Simulation summary

* non-crystalline In-Zn oxide of metal composition In:Zn = 2:1, O atom (bonded to 1 In and 3 Zn; 3.76 Å from the defect) at an O vacancy (charge +2; the missing O was bonded to 1 In and 3 Zn; nearest metals Zn at 1.8 Å, Zn at 2.0 Å, In at 2.7 Å, Zn at 2.7 Å and In at 3.3 Å): HSE06 on r2SCAN geometries (remark: such values missed their lab check; a learned potential made the glass) ¹⁷O quadrupole coupling C_Q (eQV_zz/h) 2.60 MHz